Computed values

1. In3Hf6N4 (space group R3m): r²SCAN atomization energy per atom 6.19 eV/atom, N(E$_{F}$) 0.442 per eV per atom